DFT results

HSE06 on r2SCAN+rVV10 geometries run on layered hexagonal (held flat) GaN with La on 8.33% of the cation sites, clamped to the wurtzite phase's (0001) plane at -3% biaxial strain, one quasi-random Ga44La4N48 cell (remark: this method missed its lab check) finished: theoretical band-gap energy (counting any defect levels) = 2.17 eV
DFT (LDA) run on antipolar Pbca-HfO2 with 37.5% of the host cations replaced by cerium, relaxed lattice parameters and positions (zero stress), one Hf20Ce12O64 SQS, no configurational averaging (remark: not checked against measurements) finished: theoretical band-gap energy (counting any defect levels) = 2.00 eV
DFT (PBEsol) run on AlN (wurtzite), Nd content 25% of cation sites, relaxed lattice parameters and positions (zero stress), one Al36Nd12N48 SQS, no configurational averaging (remark: the same calculation in HSE06 missed its lab check; 4f levels left out) finished: theoretical band-gap energy (counting any defect levels) = 2.31 eV
HSE06 on r2SCAN+rVV10 geometries run on antipolar Pbca-Hf0.5Zr0.5O2 with 37.5% of the host cations replaced by titanium, relaxed lattice parameters and positions (zero stress), one Ti12Hf10Zr10O64 SQS, no configurational averaging (remark: not checked against measurements) finished: theoretical band-gap energy (counting any defect levels) = 4.12 eV
HSE06 on r2SCAN+rVV10 geometries run on polar orthorhombic (Pca21) HfO2 with Ti on 6.25% of the cation sites, (111) film at 0% biaxial strain, one quasi-random Hf30Ti2O64 cell (remark: not checked against measurements) finished: theoretical band-gap energy (counting any defect levels) = 4.68 eV
DFT (r2SCAN) run on layered hexagonal (held flat) AlN with Zn on 25% of the cation sites and Ta on 12.5% of the cation sites, stress-free, one quasi-random Al30Zn12Ta6N48 cell (remark: the same calculation in HSE06 missed its lab check) finished: theoretical band-gap energy (counting any defect levels) = 1.07 eV
r2SCAN+rVV10 run on perovskite polymorph of CaHfO3, P21/m phase, (001) film, biaxial strain of -3% (remark: not checked against measurements) finished: theoretical band-gap energy = 5.00 eV
HSE06 on r2SCAN+rVV10 geometries run on tetragonal (P42/nmc) phase of Hf0.5Zr0.5O2 doped with Ga on 6.25% of cation sites, with 1.56% of the O sites vacant for charge compensation, film constrained in plane to the (111) net of the polar phase, biaxially strained by -1%, own lowest-energy orientation, alloy modeled by one Hf15Zr15Ga2O63 SQS (remark: not checked against measurements; the tetragonal cell is distorted, and is tetragonal only on average) finished: theoretical band-gap energy (counting any defect levels) = 5.77 eV
HSE06 on r2SCAN+rVV10 geometries run on tetragonal (P42/nmc) Hf0.5Zr0.5O2 with Mg on 6.25% of the cation sites and compensating vacancies on 3.12% of the O sites, stress-free, one quasi-random Hf15Zr15Mg2O62 cell (remark: not checked against measurements) finished: theoretical band-gap energy (counting any defect levels) = 5.83 eV
HSE06 on r2SCAN+rVV10 geometries run on Al0.67Sc0.33N (wurtzite), Gd content 16.7% of cation sites, zero stress, one Al24Sc16Gd8N48 SQS supercell, coherent switching path through the planar layered-hexagonal structure (remark: 4f levels left out) finished: theoretical band-gap energy (at the transition state) = 1.95 eV
DD-PBE0 on r2SCAN+rVV10 geometries run on perovskite SrTiO3 with 4 Sr replaced by Ca in a supercell of 8 formula units, single quasi-random structure, (111) layer under 0% equibiaxial strain, sp. gr. P1 (remark: not checked against measurements) finished: theoretical band-gap energy = 3.58 eV
HSE06 on r2SCAN+rVV10 geometries run on Pca2₁ ZrO2 with 3.12% Ca on cation sites, compensated by vacancies on 1.56% of O sites, 0% biaxially strained (111) film, disorder represented by a single Zr31CaO63 SQS, concerted polarization flip via Pbcm as the oxygens pass between cations from one side of their plane to the other finished: theoretical band-gap energy (at the transition state) = 4.82 eV
HSE06 on r2SCAN+rVV10 geometries run on Pca2_1 Hf0.5Zr0.5O2:(La,Si) with 6.25% La and 3.12% Si on the cation sublattice and 1.56% charge-compensating V_O on the O sublattice, 0 GPa, one Zr15Hf14La2SiO63 quasirandom supercell, lowest of the unconstrained ferroelectric switching paths found, 32 formula units finished: theoretical band-gap energy (at the transition state) = 5.42 eV
HSE06 on r2SCAN+rVV10 geometries run on polar orthorhombic (Pca21) ZrO2 with Sn on 6.25% of the cation sites and uncompensated vacancies on 1.56% of the O sites, stress-free, one quasi-random Zr30Sn2O63 cell, uniform polarization reversal with the polar and spacer layers swapping roles finished: theoretical band-gap energy (at the transition state) = 3.58 eV
HSE06 on r2SCAN+rVV10 geometries run on tetragonal (P42/nmc) phase of Hf0.5Zr0.5O2 doped with La on 6.25% of cation sites, with 1.56% of the O sites vacant for charge compensation, film constrained in plane to the (111) net of the polar phase, biaxially strained by -3%, own lowest-energy orientation, alloy modeled by one Hf15Zr15La2O63 SQS (remark: not checked against measurements; the tetragonal cell is distorted, and is tetragonal only on average) finished: theoretical band-gap energy (counting any defect levels) = 5.50 eV
HSE06 on r2SCAN+rVV10 geometries run on Hf0.5Zr0.5O2, tetragonal, S.G. P42/nmc, 6.25% of cation sites occupied by Si, film constrained in plane to the (001) net of the polar phase, biaxially strained by -2%, own lowest-energy orientation, alloy modeled by one Hf15Zr15Si2O64 SQS (remark: not checked against measurements; the tetragonal cell is distorted, and is tetragonal only on average) finished: theoretical band-gap energy (counting any defect levels) = 5.75 eV
hybrid DFT (HSE06) run on Ca-doped t-ZrO2 (P42/nmc) with 3.12% cation substitution, 1.56% charge-compensating and 3.12% uncompensated O vacancies per O site, relaxed lattice parameters and positions (zero stress), one Zr31CaO61 SQS, no configurational averaging (remark: not checked against measurements) finished: theoretical band-gap energy (counting any defect levels) = 1.78 eV
r2SCAN+rVV10 run on tetragonal (P42/nmc) phase of ZrO2 doped with La on 6.25% of cation sites, with 1.56% of the O sites vacant for charge compensation, film constrained in plane to the (111) net of the polar phase, biaxially strained by +2%, own lowest-energy orientation, alloy modeled by one Zr30La2O63 SQS (remark: not checked against measurements; the tetragonal cell is distorted, and is tetragonal only on average) finished: theoretical band-gap energy (counting any defect levels) = 4.35 eV
hybrid DFT (HSE06) run on monoclinic (P21/c) ZrO2 with Gd on 6.25% of the cation sites and compensating vacancies on 1.56% of the O sites, stress-free, one quasi-random Zr30Gd2O63 cell (remark: not checked against measurements; 4f levels left out) finished: theoretical band-gap energy (counting any defect levels) = 5.28 eV
HSE06 on r2SCAN+rVV10 geometries run on the 180° domain wall on (11-20) in wurtzite AlN, the armchair inversion boundary, at +3% biaxial strain across the polar axis (remark: not checked against measurements; small changes of the gap are unreliable) finished: theoretical band-gap energy (of a single domain, on the supercell's k-mesh) = 4.99 eV, theoretical band-gap energy (with the walls, on the supercell's k-mesh) = 4.88 eV, ΔEv (relative to single domain) = 0.08 eV, conduction band edge energy referenced to the single-domain conduction band edge = -0.03 eV
DFT (LDA) run on wurtzite ZnO with Mg on 33.3% of the cation sites, (0001) film at +1% biaxial strain, one quasi-random Zn32Mg16O48 cell (remark: the same calculation in HSE06 missed its lab check) finished: theoretical band-gap energy (counting any defect levels) = 1.60 eV
r2SCAN+rVV10 run on the 180° domain wall on (100) in polar orthorhombic (Pca21) HfO2, with the tetragonal pattern kept and the polar layers shifted by half a cell, strained across the polar axis by 0% along a and +1.5% along b (remark: not checked against measurements) finished: theoretical band-gap energy (of a single domain, on the supercell's k-mesh) = 4.96 eV, theoretical band-gap energy (with the walls, on the supercell's k-mesh) = 4.86 eV, ΔEv (relative to single domain) = 0.00 eV, conduction band edge energy referenced to the single-domain conduction band edge = -0.10 eV
HSE06 on r2SCAN+rVV10 geometries run on polar orthorhombic (Pca21) HfO2 with uncompensated vacancies on 3.12% of the O sites, stress-free, Hf32O62 cell, lowest unconstrained path found for polarization reversal in 32 formula units finished: theoretical band-gap energy (at the transition state) = 2.25 eV
HSE06 on r2SCAN+rVV10 geometries run on wurtzite GaN with Sr on 8.33% of the cation sites and Ti on 8.33% of the cation sites, stress-free, one quasi-random Ga40Sr4Ti4N48 cell (remark: this method missed its lab check) finished: theoretical band-gap energy (counting any defect levels) = 2.78 eV